| crystal | functional | remark | relative energy vs. the wurtzite polymorph [meV/atom] |
|---|---|---|---|
| hawleyite (cadmium monosulfide) | GGA-PBE | doubtful: it includes the strain energy of another functional's geometry | 1.12 |
| rock-salt zinc telluride | AM05 | doubtful: it includes the strain energy of another functional's geometry | 258.3 |